DFT results

formula	symmetry	case	method	a [Å]	lattice parameter c [Å]	⟨d⟩ from the doped site to its 11 NNs [Å]	change in cell volume per atom [%]
HfTiP	P31m, trigonal	zirconium at the hafnium position, 1-in-9 replacement	DFT (r2SCAN)	6.778	3.628	2.891	0.294